a-InGaZnO4 (low density, 4.75 g/cc), Zn atom (bonded to 4 O at 1.89 to 2.11 Å), defect-free, quenched sample 4 / HSE06 on r²SCAN geometries (remark: such values missed their lab check; a learned potential made the glass) / ⁶⁷Zn quadrupole coupling constant (C_Q) -32.6 MHz